Na2BaMg(PO4)2 (space group P-3, #147) | r2SCAN meta-GGA | average Bader volume of Na: 8.2 Å3 | average Bader volume of Ba: 22.4 Å3 | average Bader volume of Mg: 4.6 Å3 | average Bader volume of P: 2.8 Å3 | average Bader volume of O: 15.1 Å3